Calculated properties

RuAl in Pm-3m, disorder due to antisite defects, Bragg–Williams S = 0.91 (1 perfect order, 0 complete disorder), ferromagnetic initial moments, no thermal vibrations, orientationally averaged, spin-up and spin-down channels conducting in parallel by LDA + Kubo-Greenwood on PBEsol geometries (remark: not checked against measurements; spin mixing could raise it) → residual resistivity 45.3 μΩ cm
Ta in Im-3m, randomly distributed substitutional W on Ta sites, concentration of 6.0 per 100 host sites, no thermal vibrations, isotropic average by PBEsol + Kubo-Greenwood → residual resistivity 3.1 μΩ cm, residual resistivity per defect concentration 0.52 μΩ cm per % of sites
NiAl in Pm-3m, randomly distributed substitutional Pd on Ni sites, 50% of Ni sites, equivalent to 25.0 per 100 total lattice sites, no thermal vibrations, isotropic average by LDA + Kubo-Greenwood on PBEsol geometries → residual resistivity 3.5 μΩ cm, residual resistivity per defect concentration 0.14 μΩ cm per % of sites
W in Im-3m, randomly distributed substitutional Sb on W sites, concentration of 3.0 per 100 host sites, no thermal vibrations, isotropic average by PBEsol + Kubo-Greenwood (remark: spin-orbit coupling, which is left out, would probably raise it) → residual resistivity 26.3 μΩ cm, residual resistivity per defect concentration 8.8 μΩ cm per % of sites
TiSi2 in Fddd, randomly distributed substitutional Re on Ti sites, 9% of Ti sites, equivalent to 2.9 per 100 total lattice sites, no thermal vibrations, isotropic average by r²SCAN + Kubo-Greenwood on PBEsol geometries → residual resistivity 42.5 μΩ cm, residual resistivity per defect concentration 15 μΩ cm per % of sites
Rh in Fm-3m, randomly placed In atoms on Rh sites, 12.0 per 100 lattice sites, atoms at rest, averaged over directions by r²SCAN + Kubo-Greenwood on PBEsol geometries → residual resistivity 42.8 μΩ cm, residual resistivity per defect concentration 3.6 μΩ cm per % of sites
V3Si in Pm-3n, V lattice sites left vacant at random, 6.2 per 100 lattice sites, i.e. 8% of the V sublattice, ferromagnetic initialization, static lattice, directionally averaged, two-current model by PBEsol + Kubo-Greenwood (remark: spin mixing could raise it) → residual resistivity 106 μΩ cm, residual resistivity per defect concentration 17 μΩ cm per % of sites
RhAl in Pm-3m, randomly distributed substitutional Si on Al sites, 6% of Al sites, equivalent to 2.8 per 100 total lattice sites, no thermal vibrations, isotropic average by PBEsol + Kubo-Greenwood (remark: the extrapolation to zero broadening is over 20% unsure) → residual resistivity 5.3 μΩ cm, residual resistivity per defect concentration 1.9 μΩ cm per % of sites
a-Ru72Si18O10, rapidly cooled from the melt, vibrations excluded by LDA + Kubo-Greenwood on PBEsol geometries (remark: the same calculation in r2SCAN missed its lab check on glasses; its elements have begun to separate, so it may depend on the cell's size; a learned potential made the glass) → residual resistivity 144 μΩ cm